DFT results

r²SCAN gives WMo₃O₁₂ (space group No. 229) a Debye temperature ΘD from the average sound velocity of 694.7 K. MACE-MPA-0 (machine-learned potential) gives Sc₂GaInO₆ (space group No. 8) a Debye temperature ΘD from the average sound velocity of 445.3 K.